Crystal, Symmetry, Case, Functional, Remark, Result
MoO2Cl adsorbed on the Mo(110) surface precovered with 8.0 × 10^14 O atoms/cm², -, slab area 1.12 × 10⁻¹⁴ cm² per cell, optB88-vdW//rev-vdW-DF2, "the same calculation in rev-vdW-DF2 missed its lab check on clean surfaces; the layer rearranges into a higher form than its reference, and a lower one may exist", "surface binding energy of the adsorbate, E_b (negative if bound) -4.14 eV"
the reaction AlH2* + NiCl2* → AlH2Cl* + NiCl* on Al/Ni-terminated NiAl(110), -, -, r2SCAN+rVV10//rev-vdW-DF2, this method puts whole depositions too far uphill, "surface reaction energy ΔE, each adsorbate in its own cell -0.36 eV"
beta-Si3N4, -, indium incorporated on the silicon sublattice, DD-RSH-CAM, this charge state isn't settled, "d_min(In–N), q = +1 1.98 Å; displacement of In from the lattice site in charge state +1 0.11 Å"
BaNi2Ge2, I4/mmm, r2SCAN-optimized geometry, r2SCAN, -, "a-axis ρ₀λ figure of merit in the constant-mean-free-path approximation 10.7 ×10⁻¹⁶ Ω m²; c-axis ρ₀λ figure of merit in the constant-mean-free-path approximation 30.4 ×10⁻¹⁶ Ω m²; resistivity times electron mean free path (same λ for all states, from the directional mean of the conductivity) 13.6 ×10⁻¹⁶ Ω m²"
HfF4 + AlI3 → HfF3I + AlFI2 (gas-phase ligand exchange), -, -, ωB97X-D3(BJ), -, R_Hf–F (reacting bond in reactant 1) 1.90 Å; Mayer bond index for the Hf-F bond that reacts in the first reactant 0.98; Hirshfeld partial charge on the Hf atom of the first reactant 1.07 e; second reactant's reacting Al–I bond length 2.43 Å; MBO of the reacting Al–I bond in reactant 2 1.29; Hirshfeld charge on Al in the second reactant 0.35 e
H-covered GaN(0001), -, "reaction NH2(g) + H* → NH3(g) (abstraction by a radical) at a surface Ga atom, H on three top atoms in four, 1.05 nm² cell", r2SCAN+rVV10, -, "ZPE(TS) − ZPE(adsorbed state) -0.01 eV; ZPE(TS) − ZPE(separated reactants) 0.11 eV; ΔZPE_ads before reaction 0.12 eV; zero-point correction to ΔE_rxn, from the separated reactants to the separated products 0.21 eV"
amorphous In-Ga-Zn oxide (In:Ga:Zn = 1:1:2), -, "Zn atom (neighbours O at 1.91, 1.92 and 2.00 Å; H at 1.69 Å; nearest metal In at 3.02 Å; 1.69 Å from the defect) at an O vacancy holding two H (charge 0; as two H on metals; the missing O was bonded to 3 In and 1 Zn; nearest metals In at 2.1 Å, Zn at 2.3 Å, In at 2.5 Å, In at 2.6 Å and Zn at 3.4 Å)", LAK ΔSCF on r2SCAN geometries, not checked against measurements; a learned potential made the glass; includes a lasting rearrangement of the glass, core-electron binding energy shift ΔCEBE of Zn 2p from the Zn mean in the defect-free film 0.44 eV
hydroxylated m-ZrO2(-111) surface (4.5 bridging OH/nm²), -, "MoO2Cl2 adsorbed on a full inhibitor layer of aniline (bound by aniline + OH* → C6H6N* + H2O; 2.3 per nm²), 1.33 nm² of surface per supercell", transition-state theory on optB88-vdW//r2SCAN+rVV10, not checked against measurements; with estimated vibrations, "Arrhenius activation energy of molecular desorption at 400 °C 1.93 eV; lg(k_des/s⁻¹), molecular desorption, T = 250 °C 0.1; lg(k_des/s⁻¹), molecular desorption, T = 400 °C 4.2; lg(k_des/s⁻¹), molecular desorption, T = 550 °C 6.8"
α-cristobalite SiO2(101) with 4.9 F per nm², -, "recoil ejection of SiF from the surface, kick along the outward normal to the group SiF as a whole, which has 3 Si-O bonds to the surface and whose Si lies 1.45 Å below the highest atom, 1.63 nm² cell at 0 K, one trajectory after a recoil of 24.24 eV", r2SCAN molecular dynamics, -, increase in potential energy at t = 61 fs 18.72 eV; increase in potential energy at t = 74.42 fs 18.51 eV; increase in potential energy at t = 89.19 fs 18.62 eV
"initially bare RuAl(110), after adsorbing 8.0 Cl per nm²", -, "removal of one surface atom as AlCl3(g), 1.00 nm² cell", r2SCAN+rVV10, not checked against measurements; an upper bound; r2SCAN+rVV10's magnetism here may be an artefact, "energy required for removal at the least strongly held site found, any ligands being taken from the surface 4.43 eV"
gas-phase reaction Co(CO)2(NO)(N2) → Co(CO)(NO)(N2) + CO, -, -, PBE0-D3(BJ), -, "R(Co-C_LG) in the reactant, LG = leaving group 1.812 Å; total Wiberg-Mayer bond order to the dissociating ligand 0.69; relaxed force constant of the dissociating bond 220 N/m; QTAIM charge of the leaving ligand in the reactant -0.15 e; vertical electronic dissociation energy (unrelaxed fragments) 165 kJ/mol"
amorphous In-Ga-Zn-O (In:Ga:Zn = 4:1:1), -, "O atom (bonded to 2 In and 2 Zn; 3.40 Å from the defect) at an O vacancy (charge 0; the missing O was bonded to 3 In and 1 Ga; nearest metals Ga at 1.5 Å, In at 1.8 Å, In at 2.3 Å, In at 2.8 Å and In at 3.8 Å)", r2SCAN, such values missed their lab check; a learned potential made the glass, ¹⁷O quadrupole coupling constant (C_Q) 2.51 MHz; electric field gradient asymmetry parameter 0.04
Si, -, substitutional lead dopant, r2SCAN with HSE06 band edges, -, only stable charge state 0.00 e
Ti–N bond cleavage in Ti(OH)3-NHTi(OH)3 (a cluster model of an oxidized titanium nitride surface) by H2SO4 in aqueous solution, -, "pathway with the new ligand coordinating to the metal first, 3 additional explicit waters, preformed etchant complex at 1 mol/L", ωB97M-V/C-PCM//B3LYP-D4, "this method missed its lab check; no saddle was found, so a constrained structure stands in for it; includes the metal's uptake of water; the metal may hold too few waters; forms with a further bridge, which can be much lower, were left out", free energy at 25 °C of the third activated complex (cleavage of the Ti-N bond) with the separated reactants taken as zero -81.7 kJ/mol
amorphous In-Ga-Zn-O (In:Ga:Zn = 2:2:1), -, "Zn atom (bonded to 4 O; 3.61 Å from the defect) at interstitial H (charge -1; as a hydroxyl; nearest metals Ga at 2.3 Å, In at 2.4 Å, In at 2.4 Å, Zn at 2.5 Å and Ga at 2.5 Å)", HSE06 on r2SCAN geometries, "such values missed their lab check; a learned potential made the glass; it may ionize in a larger cell; metals trap two of the electrons, and in HSE06 such forms are almost never as stable as charge +1", ⁶⁷Zn NQCC (C_Q) 12.3 MHz
C, Fd-3m, "beryllium diffusing interstitially, path: the lowest for long-range travel, charge +2", HSE06, the same calculation in r2SCAN missed its lab check, "lowest principal value of the elastic dipole difference, saddle point minus orientation-averaged ground state (positive = expansive) -4.5 eV; intermediate principal value of the saddle-point elastic dipole tensor relative to the orientation-averaged ground state (positive = expansive) 7.8 eV; largest eigenvalue of ΔP_ij = P_ij(saddle) − ⟨P_ij(ground state)⟩ averaged over orientations (positive for lattice expansion) 7.8 eV"
δ-ZnCl2(100), -, "reaction Zn* + 2 Cl* + 2 C2H6(g) → Zn vacancy + Zn(C2H5)2(g) + 2 HCl(g) at a top Zn atom (originally bonded to 4 Cl), 1.82 nm² cell", HSE06-D3(BJ)//r2SCAN+rVV10, r2SCAN+rVV10 missed its lab check on which materials etch, ΔE_rxn per atom removed (overall reaction) 5.94 eV
4L MoSe2 (AbA/BcB/CbC/AcA), -, "stacking written from the bottom layer up, anion sites capitalized", rev-vdW-DF2 with spin-orbit coupling, not checked against measurements, fraction of the CBM state localized on layer 1 from the bottom 16 %; fraction of the CBM state localized on layer 2 from the bottom 34 %; fraction of the CBM state localized on layer 3 from the bottom 34 %; fraction of the CBM state localized on layer 4 from the bottom 16 %
Si2N2O, Cmc2_1, "complex of a hydrogen interstitial defect and boron incorporated on the silicon sublattice, charge +1, spin 1/2, about C1 symmetry, nucleus: B with 1 O at 1.43 Å and 3 N at 1.52 to 1.70 Å, part of the defect, 1.64 Å from the atom with the most spin", DD-PBE0 on HSE06 geometries, -, isotropic hyperfine parameter a for ¹¹B -16.9 MHz; dipolar hyperfine coupling T of ¹¹B (A∥ = a_iso + 2T) 2.05 MHz; ¹¹B nuclear quadrupole coupling eQV_zz/h -1.31 MHz; spin density integrated over the atom's Voronoi cell -0.013 electrons
the reaction Al(CH3)2F* → Al(CH3)2* + F* on Al-terminated Al3Ta(110), -, -, harmonic transition-state theory on optB88-vdW//rev-vdW-DF2, the same calculation in rev-vdW-DF2 missed its lab check on barriers, log10 k_fwd (s⁻¹) at 200 °C 6.6; log10 k_fwd (s⁻¹) at 300 °C 7.8; log10 k_fwd (s⁻¹) at 400 °C 8.6; log10 of the backward rate constant in site⁻¹ s⁻¹ at 300 °C and unit coverages 12.2; log10 of the reactive sticking probability at 300 °C 0.0
gas-phase abstraction pathway from IrF6 + H to IrF5 + HF, -, -, transition-state theory with Eckart tunneling on PBE0-D3(BJ)//ωB97X-D3(BJ), "not checked against measurements; spin-contaminated; part of the path wasn't followed, so the barrier may be higher; strong spin-orbit coupling is left out", log10 of the high-pressure-limit rate constant (cm³ molecule⁻¹ s⁻¹) at 100 °C -9.2; log10 of the high-pressure-limit rate constant (cm³ molecule⁻¹ s⁻¹) at 200 °C -9.3; log10 of the high-pressure-limit rate constant (cm³ molecule⁻¹ s⁻¹) at 300 °C -9.4; log10 of the high-pressure-limit rate constant (cm³ molecule⁻¹ s⁻¹) at 400 °C -9.4
single gas-phase pair of neutral Y and Cd atoms, -, "different orbitals for different spins, lowest state found", scalar-relativistic ωB97M-V, unlike r2SCAN's, net number of unpaired spins at a separation of 0.4 Å 1; net number of unpaired spins at a separation of 0.6 Å 3; net number of unpaired spins at a separation of 0.8 Å 1; net number of unpaired spins at a separation of 0.9 Å 1; net number of unpaired spins at a separation of 2.4 Å 1; net number of unpaired spins at a separation of 2.6 Å 1
Cl atom elimination upon electron attachment to isolated CH2ClCH2Cl yielding CH2ClCH2⁻ as fragments held weakly together, -, "parent molecule: 1,2-dichloroethane", B2GP-PLYP-D3(BJ)//ωB97X-D3(BJ), not checked against measurements, 0 K thermochemical limit for the reaction 0.52 eV
O atom loss from gaseous RuO2(OH) to form RuO(OH), -, -, B2GP-PLYP-D3(BJ)//ωB97X-D3(BJ), not checked against measurements; a ground state's spin is unsure, bond dissociation energy (BDE) at 0 K 5.07 eV
amorphous gallium zinc oxide with an atomic Ga:Zn ratio of 1:2, -, "O atom (bonded to 1 Ga and 2 Zn; 3.15 Å from the defect) at an O vacancy holding one H (charge -1; as H on metal; the missing O was bonded to 1 Ga and 3 Zn; nearest metals Zn at 1.5 Å, Zn at 1.6 Å, Zn at 1.8 Å, Zn at 2.0 Å and Zn at 3.3 Å)", LAK on r2SCAN geometries, "such values missed their lab check; a learned potential made the glass; metals trap two of the electrons, and in HSE06 such forms are almost never as stable as charge +1; the sign means little, as η is near 1", ¹⁷O quadrupole coupling constant (C_Q) -4.02 MHz
aqueous reaction H3PO4 + Al(OH)2(OAlF2(H2O))(H2O) → P(O)(OH)2(OAlF2(H2O)) + Al(OH)3(H2O), -, "1 mol dm⁻³ in pure water, undissociated forms, no explicit solvent", ωB97M-V/SMD//B3LYP-D4, checked against only a few measurements, reaction free energy at 25 °C 3.6 kJ/mol; electronic energy difference ΔE_el (products minus reactants) 8.5 kJ/mol
the first intermediate in the aqueous cleavage of the Hf-O bond of Hf(OH)3-OHf(OH)3 (a cluster model of HfO2) by HF2⁻, -, "3 further explicit waters, etchant at 1 mol/L, a path on which the metal first binds the new group; at this point: with the bond whole and a new group other than water on the metal", ωB97M-V/SMD//B3LYP-D4, -, Wiberg bond index (WBI) for the Hf-O bond to the departing group 0.89; IAO net charge q(Hf) of the central atom 1.78 e; IAO charge on the leaving O -0.86 e; Hf–F Wiberg index for the newly created bond 0.61
O interstitial in 2:1:2 (In:Ga:Zn) amorphous In-Ga-Zn oxide, -, "peroxo site, q = 0 geometry: d(O–Zn) = 1.95 Å, d(O–In) = 2.14 Å, d(O′–In) = 2.17 and 2.34 Å, E_F = E_C, vs. ½O2", HSE06 (relaxed in HSE06), "a learned potential made the glass; not checked against measurements, and a related check on crystals missed; one site in one model", formation energy in charge state 0 0.87 eV; formation energy in charge state -1 0.77 eV; formation energy in charge state -2 -0.28 eV
amorphous Al2O3 surface with an OH density of 7.2 nm⁻², -, "reaction O-H* + RuCpEt(CO)2 → O-RuEt(CO)2* + CpH (RuCpEt(CO)2 = dicarbonyl(cyclopentadienyl)(ethyl)ruthenium), 1.11 nm² of surface per supercell", optB88-vdW//r2SCAN+rVV10, r2SCAN+rVV10 missed its lab check on barriers; a higher saddle may lie on the way; includes a surface proton's move; one patch of a glass that a learned potential made; the slab has a lower form, E_a from the adsorbed state 1.16 eV
HfCp2Me2 adsorbed on bare monoclinic WO3(001), -, "adsorbed as the whole molecule, 0.92 per square nanometre", ωB97M-V//r2SCAN+rVV10, "not checked against measurements; at best metastable, as a reacted form is lower in r2SCAN+rVV10", "adsorption energy, negative when adsorption is favourable -1.14 eV"
InGaZnO4 (amorphous), -, "H atom (of a hydroxyl; nearest O at 0.979 and 1.81 Å; its O has Zn at 1.95 Å (which has 4 O), In at 2.11 Å (6 O), In at 2.41 Å (6 O)) at interstitial H (charge +1; as a hydroxyl; nearest metals Zn at 2.3 Å, Zn at 2.5 Å, In at 2.5 Å, In at 2.6 Å and In at 2.8 Å)", LAK on r2SCAN geometries, "such values missed their lab check, which had only other elements; a learned potential made the glass", quadrupolar coupling C_Q(²H) 0.245 MHz; electric field gradient asymmetry parameter 0.02
loss of H⁺ from [MnO3(OH)]⁻ to give [MnO4]²⁻ in aqueous solution, -, -, ωB97M-V/SMD//B3LYP-D4 with 12 explicit outer waters, this method missed its lab check; the method's mean absolute error on like measurements is 1.6 log units; a relaxation didn't converge, acid ionization constant (pK_a) at 25 °C 7.2; standard reaction free energy ΔG° at 25 °C 41.4 kJ/mol